First-principles data

crystal; symmetry; system; method; remark; result
Cs3Rb2Br2I3; I4/mmm; -; PET-OMAD-S (machine-learned potential); without LO-TO splitting; maximum zone-center phonon frequency (no LO-TO splitting) 86 cm⁻¹
GeSi4C5; I-4m2; +0.8% biaxial strain parallel to (001); LDA; -; atomic volume 10.6 A^3/atom
Li4TiO4; Cmcm; uniaxially strained by -0.5% along [001]; PBE+U; doubtful; direction-averaged hole mass mh (harmonic mean) 2.634 m₀
Ag3Cu3Sn2; Pmm2; pressure: 2.5 GPa; PBEsol; -; "longest Ag–neighbour distance in the first coordination sphere 2.985 angstrom; volume strain εV -2.074 %"
Mg2TlInH6; P4/mmm; +3.6% biaxial strain in the (100) plane, other dimensions held; HSE06@PBE; -; theoretical smallest valence-to-conduction band gap at the same k-point 2.573 eV
CaPbSn2O6; P4/mmm; -; HSE06@PBE; -; theoretical bandgap 3.41 eV
Mg5In; P-62m; uniaxially strained by -1.5% along [0001]; SCAN; doubtful; mean density of states in a window of roughly ±0.2 eV centred on EF 0.408 states/eV per atom
Ba3Co2Ge4O14; C2; -; r2SCAN; -; maximum local spin moment 2.970 μB